- the reaction CCCH(O)O* → HCOO* + C2* on Ir(100): RPBE//rev-vdW-DF2 (remark: not checked against measurements) ΔE of reaction with adsorbates at infinite separation -1.10 eV